We ran MS-B86bl on the (001) surface of Hf2CrN3 in I4/mmm (19.7 Å film) and found that its work function φ is 1.9 eV.